GGA-PBEsol run on Li2AuAl3 in P3m1, #156, wavelength: 300, thickness: 10 finished: least plasma energy over polarisations = 5.46 eV, ratio of the second-greatest to the greatest of the three principal plasma energies = 1, reflectance at 300 nm = 72 %, plasmonic quality −ε1/ε2 at 300 nm = 1.58, lightness L* = 88, redness a* = -2
HSE run on RaGe2Br6 in Cmmm finished: theoretical least direct gap = 0.92 eV
r2SCAN, of the electrons alone, at long wavelengths run on Ac3Cu3Sb4 in I-43d, #220 finished: refractive index = 4.475, birefringence = 0.000
r2SCAN, from the Fermi surface run on ScFeGa4Si in P4/mmm, #123 finished: mean plasma frequency = 3.81 eV
r2SCAN+rVV10 run on LiInSi2O6 pyroxene finished: net moment = 0.00 μB/atom
GGA-PBE run on CaIrB in Cmce, #64 finished: energy of formation = -0.54 eV/atom
HSE run on La4O4BrCl3 in P4mm, #99 finished: theoretical least direct gap = 5.55 eV
r²SCAN run on BaMg4Sb2Te2 in R-3m, #166 finished: electron mass in the lightest direction = 0.32 mₑ, electron mass in the heaviest direction = 1.13 mₑ, density-of-states mass of the electrons = 1.33 mₑ, electrons' distance to the next band at their edge = 0.36 eV, electrons' least distance to the next band, among the states near their edge = 0.02 eV, hole mass in the lightest direction = 0.79 mₑ
HSE run on Li2CdSiO4 in Pmn21, #31 finished: theoretical band gap = 4.58 eV
r²SCAN run on Ni2AlSi3 in P-4m2, #115 finished: density = 4.78 g/cm³, energy above competing phases = -27 meV/atom, cohesive energy = 4.96 eV/atom, states at Fermi level = 0.17 per eV per atom
r²SCAN run on Al(CN2)F in Pmmm, #47 finished: theoretical least direct gap = 2.51 eV
r2SCAN with spin-orbit coupling run on defect chalcopyrite zinc gallium telluride in I-4, #82 finished: share of the conduction edge's spins on one axis in r2SCAN = 78 %, spin splitting at the conduction edge in r2SCAN = 17 meV, spin splitting at the valence edge in r2SCAN = 0.000 meV, split-off energy of the valence edge in r2SCAN = 0.845 eV, linear coefficient of the conduction edge's spin splitting in r2SCAN = 0.65 eV Å